Computed values

Formula & Symmetry & Method & Density of states N(E) averaged over approximately E$_{F}$ ± 0.4 eV [states/eV per atom] & Spin polarisation near the Fermi level [%] & Largest local magnetic moment (spin contribution) [Bohr magnetons] \\
\hline
Mn$_{3}$Ni$_{3}$AsP$_{2}$ & P$\bar{6}$ & PBEsol & 0.661 & -47.84 & 2.331 \\